At the DFT (PBEsol) level, Al6As2PSb3 (space group Cm) shows a shortest distance between two atoms of 2.386 Å.

At the DFT (PBE) level, Bi replacing Te (site 2 of 4) in PbSn4SeTe4 (space group Fmm2) (sublattice concentration 1/12) (remark: doubtful) shows a net spin moment of the cell of 0.340 μB and a largest spin moment on one atom of 0.072 μB.

At the vdW-DF-cx level, the (11-20) surface of Be3ZnS2Te2 (space group R3m) (d_slab = 3.8 Å) (remark: doubtful: it includes the strain energy of another functional's geometry) shows a surface energy of 0.54 J/m2.

According to PBE+D3(BJ), TaHfSe4 (space group P-6m2) has a density of states within about 0.4 eV of the Fermi level of 0.463 states/eV per atom.